Simulation summary

When a C atom (in a molecule with no bond to the surface; bonded to 3 F and C; one of 2 alike) of intact adsorbed hexafluoroacetylacetone (enol) on a-Si<sub>3</sub>N<sub>4</sub> with 4.3 NH<sub>2</sub> sites and 4.3 NH sites per nm² of surface (coverage 0.86 per nm²) is calculated with r2SCAN on r2SCAN+rVV10 geometries (remark: one small patch, and a learned potential made the glass; the surface is metastable, as it has a lower form; at best metastable, as a reacted form is lower), the Bader charge of C (ground state) is 1.84 e and the range of the initial-state C 1s shifts over the like atoms (highest less lowest) is 0.19 eV.
We ran r2SCAN on r2SCAN+rVV10 geometries on a C atom (in CH3Zn; bonded to 3 H and Zn) of reacted ZnMe2 (split into CH3Zn (on Mo) and CH3 (on Mo)) on Mo(110) (clean surface) (coverage 0.89 per nm²) (remark: other products may be lower; a charge-transfer final state, so the main line may lie higher) and found that its Bader charge of C (with the core hole, counting its charge) is -1.17 e and its adsorbate's gain of Bader electrons with the core hole (which overstates the charge transfer) is 0.68.